First-principles data

Formula & Symmetry & Method & Result \\
\hline
trigonal La2Th & P-3m1, No. 164 & r2SCAN meta-GGA & D_calc 8.00 g/cm³; cohesion energy 4.59 eV/atom; DOS at the Fermi level 1.52 per eV per atom \\
SiICl & P21/m & r²SCAN+D4 & D_calc 3.17 g/cm³; decomposition energy (negative if stable) 64 meV per atom \\